dissociation of CH3NC* into CH3* and CN* on Mo/N-terminated β-Mo2N(001) by harmonic transition-state theory on optB88-vdW//rev-vdW-DF2 (remark: the same calculation in rev-vdW-DF2 missed its lab check on barriers) -> log10 of the forward rate constant in s⁻¹ at 200 °C 0.3, log10 of the forward rate constant in s⁻¹ at 300 °C 2.6, log10 of the forward rate constant in s⁻¹ at 400 °C 4.1, base-10 logarithm of the per-site reverse rate constant in s⁻¹ at 300 °C and unit coverages -1.0